{"compound": "Ba16CuV7F48", "space_group": "P-1", "method": "r2SCAN+U", "crystal density [g/cc]": 4.74, "energy relative to competing phases [meV atom⁻¹]": 70, "density of states at the Fermi level [per eV per atom]": 0.30}
{"compound": "SnGeTe₂", "space_group": "R3m", "method": "DFT-HSE06", "calculated bandgap energy [eV]": 0.62}
{"compound": "NaSr₂LuHfO₆", "space_group": "Cc", "method": "DFT-r2SCAN", "average volume per atom [Å3/atom]": 14.9}
{"compound": "Cu3VTe4", "space_group": "P-42m", "system": "(001) surface", "method": "r2SCAN+rVV10", "surface energy σ [J/m2]": 0.19}
{"compound": "La2Al3Si3", "space_group": "P3m1", "method": "DFT-r2SCAN", "magnetic moment [μB per atom]": 0.00}
{"compound": "Ba₂HfSnO₆", "space_group": "Fm3̄m", "method": "DFT-HSE06", "HSE06 minimum same-k energy spacing from the lowest conduction band to the next near the conduction band minimum (up to 5 eV) [eV]": 0.50}
{"compound": "Cs₂Rh₃Se₄", "space_group": "Fmmm", "method": "DFT-r2SCAN", "crystal density [g/cc]": 5.75, "energy relative to competing phases [meV atom⁻¹]": -41, "cohesive energy E_c [eV/atom]": 3.86}
{"compound": "AgPo", "space_group": "P6₃/mmc", "method": "DFT-r2SCAN", "K_0 [GPa]": 62}